Simulation summary

Compound & Case & Method & Remark & Result \\
\hline
amorphous In-Ga oxide (In:Ga = 1:5) & Ga atom (bonded to 5 O at 1.85 to 1.99 Å), defect-free, quenched sample 6 & LAK on r2SCAN geometries & such values missed their lab check; a learned potential made the glass & ⁷¹Ga QCC (C_Q) 9.2 MHz \\
gallium zinc oxide (amorphous, 5 Ga per 1 Zn) & Ga atom (bonded to 5 O; 3.51 Å from the defect) at an O vacancy holding one H (charge -1; as H on metal; the missing O was bonded to 3 Ga; nearest metals Ga at 1.6 Å, Ga at 1.7 Å, Ga at 2.1 Å, Ga at 3.2 Å and Ga at 3.6 Å) & DFT-r2SCAN & such values missed their lab check; a learned potential made the glass; metals trap two of the electrons & ⁷¹Ga QCC (C_Q) 21.9 MHz; quadrupole asymmetry parameter η 0.71 \\
indium gallium oxide (amorphous, 1 In per 2 Ga) & Ga atom (bonded to 5 O at 1.86 to 2.14 Å), defect-free, quenched sample 5 & r2SCAN with semicore states & such values missed their lab check; a learned potential made the glass; the sign means little, as η is near 1 & ⁷¹Ga QCC (C_Q) 21.7 MHz \\
gallium zinc oxide (amorphous, 2 Ga per 1 Zn) & Ga atom (bonded to 4 O at 1.84 to 1.90 Å), defect-free, quenched sample 8 & r2SCAN with semicore states & such values missed their lab check; a learned potential made the glass & ⁷¹Ga QCC (C_Q) 21.3 MHz \\
amorphous In-Ga oxide (In:Ga = 1:1) & Ga atom (bonded to 5 O; 3.54 Å from the defect) at an O vacancy (charge 0; the missing O was bonded to 3 Ga; nearest metals Ga at 1.5 Å, Ga at 1.6 Å, Ga at 2.4 Å, In at 3.4 Å and Ga at 3.4 Å) & HSE06 on r2SCAN geometries & such values missed their lab check; a learned potential made the glass & ⁷¹Ga QCC (C_Q) -28.7 MHz \\
amorphous Ga2O3 & Ga atom (bonded to 4 O; 3.94 Å from the defect) at an O vacancy (charge 0; the missing O was bonded to 3 Ga; nearest metals Ga at 1.6 Å, Ga at 1.6 Å, Ga at 2.7 Å, Ga at 3.1 Å and Ga at 3.6 Å) & DFT-r2SCAN & such values missed their lab check; a learned potential made the glass & ⁷¹Ga QCC (C_Q) -14.1 MHz; quadrupole asymmetry parameter η 0.88 \\
amorphous In-Ga-Zn oxide (In:Ga:Zn = 1:4:1) & Ga atom (bonded to 5 O; to 4 O without the defect; 3.46 Å from the defect) at an O vacancy (charge +2; the missing O was bonded to 1 In and 2 Ga; nearest metals In at 1.8 Å, Ga at 2.2 Å, Ga at 2.5 Å, In at 3.2 Å and Ga at 3.5 Å) & DFT-r2SCAN & such values missed their lab check; a learned potential made the glass; includes a lasting rearrangement of the glass & ⁷¹Ga QCC (C_Q) 21.9 MHz; quadrupole asymmetry parameter η 0.54 \\
non-crystalline In–Ga–Zn oxide with [In]:[Ga]:[Zn] = 2:3:1 & Ga atom (bonded to 4 O at 1.83 to 1.86 Å) (the lower in coupling of 2 such), defect-free, quenched sample 5 & r2SCAN with semicore states & such values missed their lab check; a learned potential made the glass & ⁷¹Ga QCC (C_Q) -17.1 MHz \\
gallium zinc oxide (amorphous, 1 Ga per 1 Zn) & Ga atom (bonded to 4 O; 3.57 Å from the defect) at an O vacancy holding one H (charge +1; as H on metal; the missing O was bonded to 2 Ga and 1 Zn; nearest metals Ga at 1.8 Å, Ga at 2.7 Å, Zn at 3.0 Å, Zn at 3.5 Å and Ga at 3.6 Å) & DFT-r2SCAN & such values missed their lab check; a learned potential made the glass & ⁷¹Ga QCC (C_Q) 13.3 MHz; quadrupole asymmetry parameter η 0.60 \\
amorphous InGaZnO4 (cooled at 3 K/ps) & Ga atom (bonded to 5 O; to 6 O without the defect; 2.33 Å from the defect) at an O vacancy with one H 2.1 Å away (charge -1; as H on metal; the missing O was bonded to 2 In, 1 Ga and 1 Zn; the metals nearest to the vacant site are In at 1.3 Å, In at 2.1 Å, Ga at 2.3 Å, Zn at 2.7 Å and Ga at 3.4 Å) & DFT-r2SCAN & such values missed their lab check; a learned potential made the glass; metals trap two of the electrons, and in HSE06 such forms are almost never as stable as charge +1 & ⁷¹Ga QCC (C_Q) -11.1 MHz; quadrupole asymmetry parameter η 0.79 \\